Q: What does LAK + Landauer transport give for B solute at a symmetric Σ11 (332)/[1-10] tilt boundary in BCC W (interstitial, 1.06 solute atoms per nm²) (remark: the same calculation in r2SCAN missed its lab check on pure metals' clean boundaries; the functionals differ widely on the added resistance; may not be converged)?
A: The added area-specific resistance vs. the undoped boundary is -0.18 fΩ m², the AR is 2.05 fΩ m², the mean electron reflection probability is 60.0 % and the G/A (Landauer) is 0.2933 ×10¹⁵ S/m².

Task: estimate the LAK + Landauer transport result for the P-doped Σ13 (431)[-111] symmetric tilt GB in fcc Cu (substituting for Cu, 1.02 solute atoms per nm²) (remark: the same calculation in r2SCAN missed its lab check on pure metals' clean boundaries; may not be converged).
Answer: added area-specific resistance vs. the undoped boundary 0.084 fΩ m², AR 0.230 fΩ m², mean electron reflection probability 21.0 % and G/A (Landauer) 0.9118 ×10¹⁵ S/m²